According to r2SCAN meta-GGA, Y₅Al₂As (I4/mcm) has a plasma energy of 1.73 eV, a r.m.s. Fermi speed of 1.95 ×10⁵ m/s, a figure of merit ρ0λ of 35.6 ×10⁻¹⁶ Ω m², a min. plasma freq. of 1.65 eV, a maximum Drude plasma frequency of 1.87 eV and a figure of merit ρλ along the optimal transport axis of 30.3 ×10⁻¹⁶ Ω m². According to r2SCAN meta-GGA, Y2ScCBi (P4/mmm) has a shear modulus of 55.7 GPa, a Young's modulus E of 137 GPa, a Poisson's ratio of 0.23, a D_calc of 6.63 g cm⁻³, a bulk modulus of 84.4 GPa and a universal elastic anisotropy index of 0.14. At the r2SCAN+U+rVV10 level, Ge₂VI₆ (C2/m) shows a mean atoms-in-molecules (AIM) charge on Ge of 0.75 e, a mean atoms-in-molecules (AIM) charge on V of 1.22 e and a mean atoms-in-molecules (AIM) charge on I of -0.45 e. At the r2SCAN meta-GGA level, magnesium orthotitanate (P4₁22) shows a mean atoms-in-molecules (AIM) basin volume for Mg of 4.9 Å³, a mean atoms-in-molecules (AIM) basin volume for Ti of 6.8 Å³ and a mean atoms-in-molecules (AIM) basin volume for O of 14.6 Å³. At the r2SCAN meta-GGA level, ScAlF₆ (Fm3̄m) shows a mean atoms-in-molecules (AIM) charge on Sc of 2.31 e, a mean atoms-in-molecules (AIM) charge on Al of 2.65 e and a mean atoms-in-molecules (AIM) charge on F of -0.83 e. At the r2SCAN+U shifted to the HSE06 gap level, Ca₂LaMoO₆ (P2₁/c) shows a calculated blueshift of the absorption onset from the bandgap of 0.58 eV, a direct optical absorption onset E_onset at 10 μm⁻¹ of 2.06 eV, an α at 589 nm (direct transitions only) of 8.8 per μm and an ideal solar conversion efficiency of a 0.5 micron thick PV cell without phonon-assisted absorption of 8.5 %. At the r2SCAN meta-GGA level, Mg₃Pd₁₂Bi (P4/mmm) shows a mean atoms-in-molecules (AIM) basin volume for Mg of 5.4 Å³, a mean atoms-in-molecules (AIM) basin volume for Pd of 18.1 Å³ and a mean atoms-in-molecules (AIM) basin volume for Bi of 18.2 Å³. According to r2SCAN shifted to the HSE06 gap, Mg₁₀Si₃O₁₄F₄ (Pnnm) has a direct optical absorption onset E_onset at 1 μm⁻¹ of 7.23 eV, a calculated blueshift of the absorption onset from the bandgap of 0.27 eV, a direct optical absorption onset E_onset at 10 μm⁻¹ of 8.24 eV, an α at 589 nm (direct transitions only) of 0.00 per μm and an ideal solar conversion efficiency of a 0.5 micron thick PV cell without phonon-assisted absorption of 0.0 %. According to r2SCAN meta-GGA, Cr₂NiPd₉ (P4/mmm) has a mean atoms-in-molecules (AIM) basin volume for Cr of 10.6 Å³, a mean atoms-in-molecules (AIM) basin volume for Ni of 11.2 Å³ and a mean atoms-in-molecules (AIM) basin volume for Pd of 15.7 Å³. According to r2SCAN meta-GGA, GdC₆N₉ (Cmcm) has an elastic stiffness C11 of 157 GPa, an elastic stiffness C12 of 29.6 GPa, an elastic stiffness C13 of 39.2 GPa, an elastic stiffness C22 of 34.6 GPa, an elastic stiffness C23 of 10.0 GPa and an elastic stiffness C33 of 31.6 GPa. At the r2SCAN meta-GGA level, La₂Pd₅Sb₃ (Cmc2₁) shows a formation energy of -0.89 eV per atom. According to r2SCAN+rVV10, PuCdBiSb (Pmmm) has a size of the spin moment per plutonium atom with spin-orbit interaction included of 5.04 Bohr magnetons.